DFT results

Calculations on cubic KRuO3 [Pm-3m, no. 221] with r2SCAN+rVV10 yield a volume of 11.6 Å³/atom. With HSE06, we obtain for monoclinic BiAl(BO3)2 [C2, no. 5] a volume of 14.3 Å³/atom.